DFT results

At the r2SCAN+rVV10 level, a short-circuited Pt(111)/wurtzite Al₀.₆₇Sc₀.₃₃N(0001)/Pt(111) capacitor (8 cation planes thick, ordered alloy with zigzag chains of the rarer cation, fcc Pt strained to fit the film, abrupt single-domain model, with 1 N removed and 1 O added for each outermost cation at its top interface, polarized toward the top interface, at the interface that the polarization points away from) (remark: not checked against measurements) shows an areal density of contacts from the film's Al to the electrode's Pt of 21.7 per nm², a shortest length of contacts from the film's Al to the electrode's Pt of 2.99 Å and a mean length of contacts from the film's Al to the electrode's Pt of 3.03 Å.